Calculations on a neutral N_i center in rhombohedral WV6N7 (space group R-3) (28-atom cell, chemical potentials of the pure elements) with vdW-DF-cx (remark: doubtful: it includes the strain energy of another functional's geometry) yield a formation enthalpy of 3.5 eV.